Calculated properties

| crystal | case | theory | remark | result |
|---|---|---|---|---|
| hexagonal gallium nitride | fluorine interstitial, charge -1 | r²SCAN | - | 4th to 6th shortest F–Ga interatomic distance 2.56 Å; k_stretch(F–Ga) for the 4th–6th nearest Ga -0.3 eV/Å² |
| zincblende gallium phosphide | fluorine interstitial, charge -1 | HSE | - | d_F–Ga (4 nearest Ga) 2.26 Å; F–Ga stretching force constant for the 4 nearest Ga neighbors -0.5 eV/Å²; d_F–P (6 nearest P) 2.81 Å; F–P stretching force constant for the 6 nearest P neighbors 2.2 eV/Å² |
| monoclinic gallium(III) oxide | fluorine interstitial, charge -1 | GGA-PBEsol | - | d_F–Ga (2 nearest Ga) 1.96 Å; F–Ga stretching force constant for the 2 nearest Ga neighbors 5.2 eV/Å²; distance between F and its nearest O neighbour 2.27 Å; k_stretch(F–O) for the nearest O 6.3 eV/Å²; fluorine–oxygen separation for the 2nd to 3rd closest neighbouring oxygen atoms 2.34 Å; bond-stretching force constant between fluorine and each of its 2nd to 3rd closest oxygen atoms 5.6 eV/Å² |
| zincblende gallium antimonide | fluorine incorporated on the antimony sublattice, neutral, F relaxed off the site, like an interstitial beside a vacancy | HSE | from a small supercell, whose images affect the defect strongly | interatomic distance from F to each of its 2 nearest Ga among the neighbours of F and of its original site 2.06 Å; k_stretch(F–Ga) for the 2 nearest Ga neighbouring F or its starting site 1.1 eV/Å²; F–Ga distance for the 3rd nearest Ga atom among the neighbors of F and of its initial site 3.25 Å; k_stretch(F–Ga) for the 3rd closest Ga to F among those adjacent to it or to its initial site -0.1 eV/Å²; d(F–Ga) for the 4th closest Ga atom among the neighbours of F and of its initial site 3.26 Å; radial force constant for the 4th shortest F–Ga contact (counting Ga atoms neighbouring F or its unrelaxed site) 0.1 eV/Å² |